Computed values

| Crystal | Symmetry | Method | Remark | Result |
|---|---|---|---|---|
| zinc-doped GaP with a dopant concentration of 10^17.1 cm⁻³, annealed at 500 °C after growth at 700 °C, an anion share of 0.55 and a hydrogen partial pressure of 10^−2 bar | - | r²SCAN | in holes, at the solubility limit | log10 of the doping limit per cm³ 19.86 |
| Na2RuZnH6 | No. 225 | DFT-r2SCAN | - | energy of formation -0.18 eV per atom |
| ScW4N6 | P-31m | DFT-r2SCAN | - | volume 10.7 Å³ per atom |
| La2PdO2Se2 (0 0 1) surface | No. 71 | learned potential, on a structure that it relaxed and DFT didn't | - | adsorption energy of CO by a learned potential, on a structure that it relaxed and DFT didn't -0.34 eV |